First-principles data

Within r2SCAN+rVV10, PuAgKSe₃ (space group Cmcm, #63) is found to have a valence-band separation Ev1 − Ev2 within the VBM spin channel of 0.16 eV. Within r2SCAN, Cr₅Sb₄ (space group I4/m, #87) is found to have a Cr 3d PDOS at EF (states/eV/Cr atom) of 0.53, a Sb 5s PDOS at EF (states/eV/Sb atom) of 0.027 and a Sb 5p PDOS at EF (states/eV/Sb atom) of 0.36. Within r2SCAN, Ga₃PtTa₂ (space group P6₃/mmc, #194) is found to have a total DOS at the Fermi energy calculated with SOC of 0.30 per eV per atom. MnFeB2 (space group Pmn21) was studied in r2SCAN, where its average partial charge on manganese by Bader partitioning equals 0.73 e, its average partial charge on iron by Bader partitioning equals 0.53 e and its average partial charge on boron by Bader partitioning equals -0.63 e. Within r2SCAN+rVV10 shifted to the HSE06 gap, Y₂Br₃ (space group C2/m, #12) is found to have a calculated onset–gap separation (E_onset − E_gap) of 0.12 eV, an energy at which direct absorption first reaches 10 per micrometre of 1.36 eV, a 589 nm absorption coefficient due to k-conserving transitions of 18 per μm and an ideal solar cell efficiency η (thickness L = 0.5 μm, direct absorption) of 29.3 %. tetragonal HfF₄ was studied in r2SCAN, where its C16 equals 10.0 GPa. Au5AlSn (space group C2/c) was studied in r2SCAN, where its main component Vzz of the EFG tensor at Al equals 1.87 ×10²¹ V/m², its EFG asymmetry parameter η at the Al site equals 0.50, its modulus of the aluminum nuclear quadrupole coupling e²Qq/h equals 6.63 MHz, its maximum aluminum nuclear quadrupole resonance (NQR) frequency equals 1.90 MHz, its main component Vzz of the EFG tensor at Sn equals -21.0 ×10²¹ V/m² and its EFG asymmetry parameter η at the Sn site equals 0.93. RbNdP4O12 (space group C2/c) was studied in r2SCAN, where its C44 equals 33.5 GPa, its C55 equals 28.2 GPa, its C66 equals 23.1 GPa, its C15 equals -0.2 GPa, its C25 equals 4.3 GPa and its C35 equals 1.2 GPa.